We ran r²SCAN+rVV10 on Bi2S2Te in Pnma and found that its volume is 28.3 Å³/atom.
We ran r²SCANh on Ba2O8Sn3 in C2/m (remark: without LO-TO splitting) and found that its maximum zone-center phonon frequency (no LO-TO splitting) is 634 cm-1.